{"formula": "H2 adsorbed on Ru(0001), with a full layer of H in fcc hollows", "case": "coverage 0.99 per nm², intact", "xc": "r2SCAN+rVV10", "min. nonbonded d(H···Ru), H in adsorbate, Ru in surface [angstrom]": 3.38, "largest Δr(H–H) upon adsorption [angstrom]": 0.002}